We ran DFT-PBE on WSO6 [P4/mmm, no. 123] (remark: without LO-TO splitting) and found that its ω_max(Γ) is 795 cm^-1.
When WMo3Se8 [P-6m2, no. 187] is calculated with HSE06@PBE, the theoretical minimum direct band gap is 1.938 eV.
When a two-dimensional (2D) nanosheet of Bi3SbTe6 (uniaxial Δa/a0 = +2.4%, with a the shortest lattice vector) is calculated with HSE06@PBE, the conduction band minimum below the vacuum level is 4.44 eV.
When InSbSe2Te [R3m, no. 160] (at the lattice parameters of BiSbSe2Te) is calculated with DFT (LDA), the bulk modulus B is 23 GPa.
We ran HSE06@PBE on K2ReCl3Br3 [R3m, no. 160] (+4.5% shear, axes [0001] and [1-100]) and found that its net spin moment is 0.33 Bohr magnetons per atom.
We ran DFT (LDA) on TiSi3O8 [R3m, no. 160] (+2.25% shear, axes [0001] and [1-100]) and found that its mean nearest-neighbor separation is 1.622 Å, its minimum first-shell coordination distance d_min of Si is 1.598 Å and its maximum first-shell Si–neighbour separation r_max is 1.627 Å.
We ran MS2 on rock-salt InN (biaxial ε∥ = -1.5%, (001) plane) and found that its energy difference ΔE with respect to the unstrained lattice is 7.877 meV atom⁻¹ and its average in-plane stress (tensile positive) is -6.137 GPa.
We ran DFT-PBE on CrFeO3 [R-3, no. 148] (uniaxially strained by +1.2% along [0001]) and found that its net spin moment is 0.40 Bohr magnetons per atom.
When sillimanite (Al2SiO5) [Pnma, no. 62] is calculated with DFT-PBE, the electron effective mass is 0.42 m₀.
When Ga4P2AsSb [Amm2] (+3% uniaxial strain along [100]) is calculated with DFT-r2SCAN, the volume per atom is 23.3 Å³/atom.
When LiCl [P63mc, no. 186] is calculated with HSE06@PBE, the theoretical E_gap is 7.18 eV. Measurements on LiCl (phase not stated) find a band gap of 9.4 eV (minimum gap).
We ran MACE-MPA-0 (machine-learned potential) on SnSiO4 [Cmmm, no. 65] (biaxial ε∥ = -1.2%, (010) plane) and found that its energy difference ΔE with respect to the unstrained lattice is 6.664 meV atom⁻¹ and its average in-plane stress (tensile positive) is -8.845 GPa.